Calculated properties

## Cs2PdS2 [No. 71]
DD-r²SCANH with spin-orbit coupling results
calculated energy band gap: 2.6 eV

## MnN3Pu2 [No. 71]
r²SCAN results
calculated energy band gap: 0.0 eV

## K6CdTe4 [P63mc]
r²SCAN results
highest longitudinal piezoelectric stress constant: 0.38 C/m²
maximum longitudinal piezoelectric strain coefficient: 39.5 pC/N
maximum piezoelectric voltage constant g33: 457.4 mV m/N
maximum shear-mode piezoelectric charge coefficient: 41.1 pC/N
hydrostatic piezoelectric charge coefficient: 13.6 pC/N
maximum thickness-mode coupling k_t² for longitudinal bulk acoustic waves: 10.9 %

## Te3Zr2 [No. 156]
r²SCAN+D4 results
mean atomic volume: 28 Å³/atom